Calculated properties

Compound  Symmetry  Case  Method  Result
NaLaAu2As2  Pnnm, No. 58  (031) surface  r2SCAN+rVV10  ionization potential (IP) 4.09 eV
Ca3LaAs3  R3c, No. 161  -  r²SCAN  G 30 GPa; Young's modulus 76 GPa